Calculated properties

CaMgSi2O6 with an amorphous structure, reaction Si-O + HF → Si-F + H-O of one molecule with one Si-O bond, at the bond with the lowest transition state found by rev-vdW-DF2 on r2SCAN+rVV10 geometries (remark: barely checked against measurements; a learned potential made the glass; probably about 0.2 eV too low, to judge by coupled cluster on molecules; the search is unsure in glasses with a metal; the molecule may have easier ways to react; the attacked bond doesn't fully break; includes the molecule's move from another atom, where it may react more easily) → barrier to reaction from the molecule's energetically most favourable state beside the bond 0.10 eV
amorphous 1:1:4 indium-gallium-zinc oxide, O atom (neighbours Ga at 1.90 Å (which has 4 O), Ga at 1.93 Å (4 O), Zn at 2.04 Å (4 O), In at 2.33 Å (5 O); 3.16 Å from the defect) at an O vacancy (charge 0; the missing O was bonded to 2 In and 2 Zn; nearest metals In at 1.5 Å, Zn at 1.8 Å, Zn at 2.2 Å, Ga at 3.0 Å and In at 3.1 Å) by DFT (r2SCAN) (remark: such values missed their lab check; a learned potential made the glass) → ¹⁷O quadrupole coupling constant (C_Q) -2.79 MHz, quadrupolar asymmetry parameter ηQ 0.84